{"compound": "AlBiO4", "space_group": "I-4", "method": "DFT-PBEsol", "ρ_calc [g/cm3]": 4.257, "average nearest-neighbor distance [Å]": 1.804, "a-axis lattice constant [Å]": 5.528, "c lattice constant [Å]": 7.658, "shortest Bi nearest-neighbor distance [Å]": 2.001}
{"compound": "ordered SnSe0.875Te0.125", "space_group": "C2/m", "method": "DFT-r2SCAN", "ρ_calc [g/cm3]": 6.069, "average nearest-neighbor distance [Å]": 3.003, "a-axis lattice constant [Å]": 14.85, "b-axis lattice constant [Å]": 8.564, "c lattice constant [Å]": 7.437, "β (conventional cell) [deg]": 109.4}
{"compound": "In", "space_group": "I41/amd", "method": "DFT-PBE", "remark": "doubtful", "ρ_calc [g/cm3]": 6.641, "measured": "In (face-centered tetragonal, I4/mmm): density = 7280 kg/m³, or 7.28 g/cm³ (293 K)"}
{"compound": "CsGeCl3", "space_group": "R3m", "method": "DFT-PBEsol", "ρ_calc [g/cm3]": 3.578, "average nearest-neighbor distance [Å]": 2.699, "a-axis lattice constant [Å]": 7.412, "c lattice constant [Å]": 9.126, "average of the 2 shortest interatomic distances from the Cl site [Å]": 2.627, "measured": "CsGeCl3 (hexagonal): density = 3.15 g/cm³ (298 K)"}
{"compound": "MgCdSe2", "space_group": "P63mc", "method": "DFT-PBE", "ρ_calc [g/cm3]": 4.319, "average nearest-neighbor distance [Å]": 2.620, "a-axis lattice constant [Å]": 4.322, "c lattice constant [Å]": 14.01, "average of the 4 shortest interatomic distances from the Cd site [Å]": 2.674}
{"compound": "NbF5", "space_group": "I4/m", "method": "PBE+D3(BJ)", "ρ_calc [g/cm3]": 3.558, "average nearest-neighbor distance [Å]": 1.902, "a-axis lattice constant [Å]": 6.553, "c lattice constant [Å]": 4.084, "average of the 6 shortest interatomic distances from the Nb site [Å]": 1.930, "measured": "NbF5 (monoclinic, C2/m): density = 3.54 g/cm³ (calculated from X-ray cell)"}
{"compound": "NbTaC2", "space_group": "R-3m", "method": "DFT-PBEsol", "ρ_calc [g/cm3]": 11.26, "average nearest-neighbor distance [Å]": 2.218, "a-axis lattice constant [Å]": 3.144, "c lattice constant [Å]": 30.80, "average of the 6 shortest interatomic distances from the Nb site [Å]": 2.227}
{"compound": "BeCd2Te3", "space_group": "P3m1", "method": "DFT-PBEsol", "ρ_calc [g/cm3]": 5.676, "average nearest-neighbor distance [Å]": 2.622, "a-axis lattice constant [Å]": 4.372, "c lattice constant [Å]": 10.90, "average of the 4 shortest interatomic distances from the Be site [Å]": 2.561}
{"compound": "ZrPtS4", "space_group": "P-1", "method": "PBE+D3(BJ)", "ρ_calc [g/cm3]": 5.620, "average nearest-neighbor distance [Å]": 2.431, "a-axis lattice constant [Å]": 8.352, "b-axis lattice constant [Å]": 8.378, "c lattice constant [Å]": 8.915}
{"compound": "β-Ge3N4", "space_group": "P63/m", "method": "DFT-PBE", "ρ_calc [g/cm3]": 5.104, "average nearest-neighbor distance [Å]": 1.854, "a-axis lattice constant [Å]": 8.130, "c lattice constant [Å]": 3.114, "average of the 4 shortest interatomic distances from the Ge site [Å]": 1.857, "measured": "a = 8.028, c = 3.077 Å (β); Ge3N4 (phase not stated): density = 5.25 g/cm³ (300 K)"}
{"compound": "Ge2HfSiO6", "space_group": "P4/mmm", "method": "DFT-PBE", "ρ_calc [g/cm3]": 6.302, "average nearest-neighbor distance [Å]": 2.007, "a-axis lattice constant [Å]": 3.972, "c lattice constant [Å]": 7.480, "average of the 6 shortest interatomic distances from the Si site [Å]": 1.877}
{"compound": "hcp Mo", "method": "DFT-PBEsol", "ρ_calc [g/cm3]": 10.20, "average nearest-neighbor distance [Å]": 2.732, "a-axis lattice constant [Å]": 2.732, "c lattice constant [Å]": 4.836, "average of the 12 shortest interatomic distances from the Mo site [Å]": 2.809, "measured": "Mo (bc cubic, Im-3m): density = 10.2 g/cm³ (293 K)"}
{"compound": "Ga2PAs", "space_group": "Cm", "method": "DFT-PBE", "ρ_calc [g/cm3]": 4.583, "average nearest-neighbor distance [Å]": 2.411, "a-axis lattice constant [Å]": 13.18, "b-axis lattice constant [Å]": 3.977, "c lattice constant [Å]": 6.888, "β (conventional cell) [deg]": 100.0}
{"compound": "BiSc3SeTe5", "space_group": "Cm", "method": "PBE+D3(BJ)", "ρ_calc [g/cm3]": 6.206, "average nearest-neighbor distance [Å]": 2.813, "a-axis lattice constant [Å]": 14.46, "b-axis lattice constant [Å]": 3.919, "c lattice constant [Å]": 10.06, "β (conventional cell) [deg]": 95.73}
{"compound": "YGaGe", "space_group": "P-62m", "method": "DFT-PBEsol", "ρ_calc [g/cm3]": 6.389, "average nearest-neighbor distance [Å]": 2.644, "a-axis lattice constant [Å]": 7.157, "c lattice constant [Å]": 4.064, "average of the 4 shortest interatomic distances from the Ge site [Å]": 2.728}
{"compound": "IrPdSi2", "space_group": "Pmn21", "method": "DFT-r2SCAN", "ρ_calc [g/cm3]": 10.15, "average nearest-neighbor distance [Å]": 2.397, "a-axis lattice constant [Å]": 3.510, "b-axis lattice constant [Å]": 5.447, "c lattice constant [Å]": 6.070, "average of the 10 shortest interatomic distances from the Pd site [Å]": 2.653}
{"compound": "YSiGeTaO8", "space_group": "I-4m2", "method": "DFT-r2SCAN", "ρ_calc [g/cm3]": 6.005, "average nearest-neighbor distance [Å]": 1.770, "a-axis lattice constant [Å]": 6.728, "c lattice constant [Å]": 6.091, "average of the 4 shortest interatomic distances from the Y site [Å]": 2.193}
{"compound": "BaLaAl2Ge2", "space_group": "Pmm2", "method": "DFT-PBE", "ρ_calc [g/cm3]": 5.060, "average nearest-neighbor distance [Å]": 2.802, "a-axis lattice constant [Å]": 4.347, "b-axis lattice constant [Å]": 4.743, "c lattice constant [Å]": 7.568, "average of the 12 shortest interatomic distances from the Ba site [Å]": 3.476}
{"compound": "ordered Hf0.25Ti0.75N", "space_group": "Pm-3m", "method": "DFT-PBEsol", "ρ_calc [g/cm3]": 7.912, "average nearest-neighbor distance [Å]": 2.149, "a-axis lattice constant [Å]": 4.297, "average of the 6 shortest interatomic distances from the Hf site [Å]": 2.149}
{"compound": "Ag2ZnTiO4", "space_group": "P-3m1", "method": "DFT-PBEsol", "ρ_calc [g/cm3]": 6.672, "average nearest-neighbor distance [Å]": 2.011, "a-axis lattice constant [Å]": 3.011, "c lattice constant [Å]": 12.45, "average of the 6 shortest interatomic distances from the Zn site [Å]": 2.042}
{"compound": "PdPtGaAl", "space_group": "P4mm", "method": "DFT-PBEsol", "ρ_calc [g/cm3]": 11.49, "average nearest-neighbor distance [Å]": 2.637, "a-axis lattice constant [Å]": 3.062, "c lattice constant [Å]": 6.137, "average of the 8 shortest interatomic distances from the Pt site [Å]": 2.657}
{"compound": "3R-MoS2", "method": "PBE+D3(BJ)", "ρ_calc [g/cm3]": 5.147, "average nearest-neighbor distance [Å]": 2.400, "a-axis lattice constant [Å]": 3.153, "c lattice constant [Å]": 17.99, "average of the 6 shortest interatomic distances from the Mo site [Å]": 2.400, "measured": "density = 5.0098 g/cm³ (3R, single crystal), a = 3.165 Å (3R)"}
{"compound": "SrCaGaSbO6", "space_group": "I-4", "method": "DFT-r2SCAN", "ρ_calc [g/cm3]": 5.793, "average nearest-neighbor distance [Å]": 2.083, "a-axis lattice constant [Å]": 5.468, "c lattice constant [Å]": 7.962, "average of the 6 shortest interatomic distances from the Sb site [Å]": 1.978}
{"compound": "InScO3", "space_group": "P63/mmc", "method": "DFT-PBEsol", "ρ_calc [g/cm3]": 5.398, "average nearest-neighbor distance [Å]": 2.082, "a-axis lattice constant [Å]": 3.431, "c lattice constant [Å]": 12.54, "average of the 6 shortest interatomic distances from the In site [Å]": 2.230}